Computed values

At the r2SCAN+rVV10 on rescaled r2SCAN geometries level, a neutral C vacancy defect in Mo₂C [Pbcn] (Δμ_C = 0 relative to the pure element) (remark: not checked against measurements) shows a formation energy E_f of 1.03 eV.

According to PBEsol on rescaled r2SCAN geometries, the neutral vacancy in W [Pm-3n] (lowest-energy W site) (remark: not checked against measurements) has a formation energy E_f of 3.84 eV. When W (Im-3m) is measured, the vacancy formation energy is 3.5 eV.

According to r2SCAN+rVV10 on rescaled r2SCAN geometries, a neutral P vacancy defect in MoP [P-6m2] (Δμ_P = 0 relative to the pure element) (remark: not checked against measurements) has a formation energy E_f of 3.32 eV.

According to RPBE on rescaled r2SCAN geometries, a neutral V vacancy in VSi2 [P6222] (removed V referred to the pure element) (remark: not checked against measurements) has a formation energy E_f of 3.01 eV.